Simulation summary

In-Ga-O in the amorphous phase (In:Ga at. ratio 1:5), O atom (bonded to 3 Ga; 3.37 Å from the defect) at interstitial H (charge -1; as a hydroxyl; nearest metals Ga at 2.5 Å, In at 2.7 Å, Ga at 2.7 Å, Ga at 2.9 Å and Ga at 2.9 Å) / HSE06 on r2SCAN geometries (remark: such values missed their lab check; a learned potential made the glass; metals trap two of the electrons, and in HSE06 such forms are almost never as stable as charge +1) / nuclear quadrupole coupling constant C_Q of ¹⁷O 6.49 MHz
hydroxyl-covered α-Al2O3(0001) bearing 5.1 bridging and 5.1 terminal OH per nm², Si atom (in SiH3; bonded to 3 H, and to O of the surface) of the adsorbed product of the step O-H* + SiH3(NiPr2) → O-SiH3* + HNiPr2, coverage = 0.73/nm2 / PBEsol ΔSCF on r2SCAN+rVV10 geometries (remark: not checked against measurements; the product may have lower forms) / Si 2p3/2 core-level shift (CLS) referenced to Si coordinated by 3 H and N in gas-phase SiH3(NiPr2) 0.05 eV
cubic CeO2, Ce-site Ru / HSE06 (remark: less sure for a partly filled d or f shell; r2SCAN misplaces the host's 4f levels; the host's gap may be too narrow) / (3+/2+) CTL above the VBM 0.85 eV / (3+/2+) CTL below the CBM 2.78 eV / (2+/+) CTL above the VBM 2.05 eV / (2+/+) CTL below the CBM 1.58 eV / (+/-) CTL above the VBM 2.31 eV / (+/-) CTL below the CBM 1.32 eV
gas-phase reaction between AlH(CH3)2 and atomic F yielding Al(CH3)2 and HF by abstraction / CCSD(T)//ωB97X-D3(BJ) / ΔH_rxn at 298 K -208.5 kJ mol⁻¹
F on O's site in amorphous In-Ga-Zn oxide (In:Ga:Zn = 1:1:2), at an O site originally bonded to Ga at 1.84 Å, Ga at 1.88 Å, Zn at 1.97 Å / HSE06 (remark: a learned potential made the glass; not checked against measurements; one site in one model; includes a lasting rearrangement of the glass) / Fermi level, counted upwards from the conduction band minimum, at which the ion takes two electrons and parts into a neutral O vacancy and a distant ion (charge +1) 0.58 eV
wurtzite GaN with Zn on 8.33% of the cation sites and Ti on 8.33% of the cation sites, (0001) film at 0% biaxial strain, one quasi-random Ga40Zn4Ti4N48 cell, lowest unconstrained path found for polarization reversal in 48 formula units / PBEsol (remark: not checked against measurements) / switching barrier Eb 98.6 meV per formula unit
adsorbate-free GaSb(110), reaction Bi(CH3)3(g) → Bi(CH3)2* + CH3* (dissociative adsorption; Bi(CH3)2 goes to the Sb atom and CH3 to the Ga atom) at two bonded surface atoms (bare Ga and bare Sb), surface supercell of 1.58 nm² / HSE06-D3(BJ)//r2SCAN+rVV10 (remark: r2SCAN+rVV10 missed its lab check on barriers; a higher saddle may lie on the way) / forward reaction barrier from the adsorbed state 1.40 eV / apparent barrier referenced to separated reactants 0.25 eV / energy barrier of the reverse step 2.15 eV / overall barrier height, largest energy difference between any state and a later, higher one 1.40 eV
In-Ga-O in the amorphous phase (In:Ga at. ratio 1:1), O atom (bonded to 2 In and 1 Ga; 2.84 Å from the defect) at interstitial H (charge -1; as H on metal; nearest metals In at 1.7 Å, Ga at 2.7 Å, In at 2.8 Å, Ga at 2.8 Å and Ga at 3.4 Å) / LAK on r2SCAN geometries (remark: such values missed their lab check; a learned potential made the glass; usually not the lowest form at this charge) / nuclear quadrupole coupling constant C_Q of ¹⁷O 5.75 MHz
wurtzite GaN, B–Mn complex (B(Ga)–Mn(Ga)), charge +2, spin 1, about Cs symmetry, nucleus: Ga with 4 N at 1.92 to 2.00 Å, 3.16 Å from the atom with the most spin, mean of 2 alike / DD-PBE0 on HSE06 geometries / nuclear quadrupole coupling constant (NQCC) of gallium-69 27.8 MHz / Voronoi spin population of the atom 0.010 electrons
SiO2(101) surface (α-cristobalite) bearing 4.9 OH/nm² as single silanols, reaction O-Fe(C5H5)* + H2S → O-Fe(SH)* + CpH (co-reactant's ligand exchange; following O-H* + FeCp2 → O-Fe(C5H5)* + CpH; the grafted Fe is bonded to one O and one OH of the surface), surface supercell of 1.63 nm² / r2SCAN+rVV10 / ZPE(TS) − ZPE(adsorbed state) -0.10 eV / ZPE correction to the apparent activation barrier, measured from the separated reactants -0.02 eV / ZPE shift of the initial-state adsorption energy (before reaction) 0.08 eV / ZPE contribution to the overall reaction energy, with reactants and products both at infinite separation 0.08 eV
diamond-cubic Ge (Fd-3m), B on Ge's site next to S on Ge's site, at the measured lattice, charge +1, C3v symmetry, local vibrational mode: the highest of 2, 2-fold degenerate / RPBE / harmonic vibrational frequency (64-site supercell, single k-point) 630 1/cm
bare TiN(100) surface, surface Ti atom (bonded to 5 N, and to Cl of the adsorbate; level with the adsorbate-free surface's top heavy atom; one of 2 alike) beside the adsorbed product of the step TiCl4 → TiCl3* + Cl*, coverage = 0.86/nm2 / PBEsol ΔSCF on r2SCAN+rVV10 geometries (remark: its lab check passed, but had no case like this; not fully relaxed in its magnetic state; its calibration, in a metal, may not carry over; the product may have lower forms) / Ti 2p3/2 binding energy (referenced to the Fermi level, calibrated to one measured line) 454.85 eV
amorphous In-Ga-Zn-O (In:Ga:Zn = 1:4:1), Ga atom (bonded to 5 O; 3.85 Å from the defect) at an O vacancy holding two H (charge 0; as two H on metals; the missing O was bonded to 3 Ga and 1 Zn; nearest metals Ga at 1.7 Å, Ga at 2.0 Å, Ga at 2.4 Å, Zn at 2.7 Å and Ga at 3.5 Å) / LAK on r2SCAN geometries (remark: such values missed their lab check; a learned potential made the glass) / ⁷¹Ga quadrupolar coupling constant C_Q 11.9 MHz
a bilayer of α-In2Se3-type Al2Se3 (fourfold side down) midway between AbBcA BcCaB and AbBcA CaAbC stacking, sites lettered from the bottom, anions in capitals / rev-vdW-DF2 (remark: not checked against measurements; rough, as the gap is nearly or fully closed) / ΔV (top vacuum − bottom vacuum) -3299.7 mV
dissociation of adsorbed AlH(CH3)2 into adsorbed Al(CH3)2 and H on the Cl-covered, Al-terminated Al3Ti(110) surface (10.0 Cl nm⁻²), A = 1.4 nm² / harmonic transition-state theory on RPBE//rev-vdW-DF2 (remark: the surface itself rearranges; an adsorbed state may be short-lived; the layer has a lower arrangement that the search missed; the barrier may be far too high, as the path may not begin at the reactant's lowest pose; the saddle has no imaginary mode on a rigid slab; may include a further rebuilding of the surface) / decadic logarithm of the forward rate coefficient in s⁻¹ at 200 °C 9.5 / decadic logarithm of the forward rate coefficient in s⁻¹ at 300 °C 10.0 / decadic logarithm of the forward rate coefficient in s⁻¹ at 400 °C 10.3
Si2H6* → 2 SiH3* on mixed Co/Si-terminated CoSi(100) with 3.4 CH2CHCH2/nm² preadsorbed, A = 1.17 nm² / harmonic transition-state theory on RPBE//rev-vdW-DF2 (remark: the layer rearranges into a higher form than its reference, and a lower one may exist; an adsorbed state may be short-lived; it may split as it lands; only an estimate, as no saddle converged) / decadic logarithm of the forward rate coefficient in s⁻¹ at 200 °C 0.9 / decadic logarithm of the forward rate coefficient in s⁻¹ at 300 °C 2.9 / decadic logarithm of the forward rate coefficient in s⁻¹ at 400 °C 4.4
substitutional Ta at a lattice site 4.0 Å below the ferromagnetic Ni(111) surface / RPBE on rescaled rev-vdW-DF2 geometries (remark: the same calculation in rev-vdW-DF2 missed its lab check on pure metals) / formation energy of substitutional Ta on the Ni site, referenced to solid Ta and ferromagnetic solid Ni -0.87 eV
amorphous In-Zn oxide (In:Zn = 1:5), Zn atom (bonded to 5 O at 1.96 to 2.22 Å), defect-free, quenched sample 3 / r2SCAN with semicore states (remark: such values missed their lab check; a learned potential made the glass) / C_Q (e²qQ/h) of ⁶⁷Zn -22.6 MHz
gaseous CH2CHNCCH2, p = 10 Pa, p(N2) = 100 Pa / unimolecular rate theory on PBE0-D3(BJ) (remark: the same calculation in ωB97M-V missed its lab check on main-group rates; faster routes may be missing) / log10(k_max / s⁻¹) for total one-step unimolecular decomposition at 100 °C, with k_max an upper bound -21.4 / log10(k_max / s⁻¹) for total one-step unimolecular decomposition at 200 °C, with k_max an upper bound -13.0 / log10(k_max / s⁻¹) for total one-step unimolecular decomposition at 300 °C, with k_max an upper bound -7.7 / log10(k_max / s⁻¹) for total one-step unimolecular decomposition at 400 °C, with k_max an upper bound -4.2 / T at which k_uni,max = 0.01 s⁻¹ (upper bound, all one-step unimolecular decomposition channels) 485 °C
saddle point for the gas-phase MoCl3F + HF → MoCl2F2 + HCl protonolysis reaction, on the triplet potential energy surface / ωB97X-D3(BJ) / magnitude of the imaginary vibrational frequency 109 1/cm / sum of Hirshfeld charges on the atoms of the first reactant -0.06 e / net spin population on the first reactant fragment 1.98
AlAs (F-43m, No. 216), compressed along the [100] axis, cell otherwise free to relax / r²SCAN / length of the most stretched Al–As bond at 22% compressive strain 2.444 Å / length of the most stretched Al–As bond at 24% compressive strain 2.447 Å / length of the most stretched Al–As bond at 26% compressive strain 2.450 Å / length of the most stretched Al–As bond at 28% compressive strain 2.454 Å / length of the most stretched Al–As bond at 30% compressive strain 2.458 Å
amorphous In-Ga-Zn-O (In:Ga:Zn = 2:1:3), O atom (bonded to 2 In, 1 Ga and 1 Zn; to 1 In, 1 Ga and 1 Zn without the defect; 3.89 Å from the defect) at interstitial H (charge -1; as H on metal; nearest metals Ga at 1.6 Å, Zn at 1.9 Å, Zn at 3.1 Å, In at 3.2 Å and In at 3.3 Å) / LAK on r2SCAN geometries (remark: such values missed their lab check; a learned potential made the glass; usually not the lowest form at this charge; includes a lasting rearrangement of the glass) / nuclear quadrupole coupling constant C_Q of ¹⁷O 3.07 MHz
the reaction Al(CH3)2* → Al(CH3)* + CH3* on Al/Ru-terminated RuAl(110) / harmonic transition-state theory on optB88-vdW//rev-vdW-DF2 (remark: the same calculation in rev-vdW-DF2 missed its lab check on barriers; no saddle, as the path falls straight to the products) / decadic logarithm of the forward rate coefficient in s⁻¹ at 200 °C 12.2 / decadic logarithm of the forward rate coefficient in s⁻¹ at 300 °C 12.2 / decadic logarithm of the forward rate coefficient in s⁻¹ at 400 °C 12.2 / log10(k_rev/s⁻¹) at 300 °C, per site at unit coverages 10.9
structurally distorted (100)-oriented cubic TaN with a bare surface, C atom (bonded to H and 2 C, and to Ta of the surface; C-C 1.39 to 1.52 Å, C-surface Ta 2.47 Å) of intact adsorbed Ru(EtCp)2, coverage = 0.65/nm2 / RPBE ΔSCF on r2SCAN+rVV10 geometries (remark: its lab check passed, but had no case like this; the thin slab distorts; the surface is metastable, as it has a lower form; a lower magnetic state wasn't used; partly dissociated, with a bond stretched by over 18%; the slab is probably too thin, so it may be 0.4 eV off; a bond of the surface opens) / C 1s binding energy (referenced to the Fermi level, calibrated to one measured line) 283.98 eV
fluorine-terminated m-HfO2(001) with a bridging F density of 7.6 nm⁻², C atom (bonded to O and 2 C; one of 2 alike) of intact adsorbed acetylacetone (enol), coverage = 0.95/nm2 / PBEsol ΔSCF on r2SCAN+rVV10 geometries (remark: its lab check passed, but had no case like this; one of several forms of this termination; the surface is metastable, as it has a lower form; less sure, as electrons probably drifted into a level that the hole pulls down) / EB(C 1s) (adsorbate-free surface E_vac = 0, calibrated to one experimental line) 293.42 eV
Ga7AlAs8 (F-43m), Ta on Al's site, an ordered alloy / r2SCAN with HSE06 band edges / zero-phonon line energy E_ZPL for capture of an electron by the defect with charge +1 0.89 eV / relaxation energy E_rel (electron capture, initial charge +1) 0.09 eV / luminescence band width at 300 K for capture of an electron by the defect with charge +1 0.16 eV
MgO (Fm-3m, No. 225), Mg-site Re, net magnetization 2 μB (q = +1), 1 μB (q = 0) / HSE06 (remark: the carrier changes its orbital on the way; from an extrapolated curve; such barriers missed their lab check, and real ones can be far lower) / height of the crossing point above the initial-state minimum in the configuration coordinate diagram, electron capture at q = +1 0.10 eV / Eb,p (classical, CC diagram, q = 0 before capture) 2.35 eV
Si3H8 adsorbed on Si-terminated NbSi2(10-12) with 13.7 × 10¹⁴ atoms/cm² of predeposited Si, A = 1.53 nm² / rev-vdW-DF2 (remark: the layer has a lower arrangement that the search missed) / q_ads (Bader) -0.05 e / work function shift upon adsorption -0.07 eV / harmonic ν_max of the adsorbate 2155 1/cm
aqueous conversion of [MoO2(C4H4O5)(OH)(H2O)]⁻ (distorted octahedral, singlet, ligand bound by 1 alcohol O and 1 carboxyl O, protonated at carboxyl O) to [MoO2(C4H4O5)(OH)]⁻ (trigonal bipyramidal, singlet, ligand bound by 1 alcohol O and 1 carboxyl O, protonated at carboxyl O), balanced by liquid water; ligand, in any protonation state: L-malate / ωB97M-V/SMD//B3LYP-D4 with no outer waters (remark: not checked against measurements) / ΔG°(25 °C) 0.2 kJ mol⁻¹
monoclinic ZrO2 (P21/c), Os on Zr's site, charge -3, spin 1/2, about C1 symmetry, nucleus: O with 1 Os at 2.01 Å and 3 Zr at 2.09 to 2.24 Å, 2.01 Å from the atom with the most spin / HSE06 (remark: this charge is never the stable one) / ¹⁷O hyperfine coupling (Axx + Ayy + Azz)/3 -0.05 MHz / anisotropic ¹⁷O hyperfine coupling constant b (A∥ = a + 2b) -7.49 MHz / Voronoi spin population of the atom 0.059 electrons / l = 1 component of the spin population in the atom's PAW sphere 0.027 electrons
zinc-blende ZnSe (F-43m, No. 216), Zn-site Re / r²SCAN (remark: this charge state isn't settled) / shortest Re–Se bond length, q = 0 2.57 Å / rhenium displacement from the lattice site in the 0 charge state 0.02 Å
bare W(110), C atom (bonded to H and 2 C, and to W of the surface; C-C 1.50 to 1.52 Å, C-surface W 2.24 Å; one of 2 alike) of intact adsorbed RuCp2, coverage 0.88 per nm² / RPBE ΔSCF on r2SCAN+rVV10 geometries (remark: not checked against measurements; partly dissociated, with a bond stretched by over 18%) / C 1s core-level shift relative to C bonded to H, 2 C and Ru in gas-phase RuCp2 (adsorbate-free surface's work function added) -1.55 eV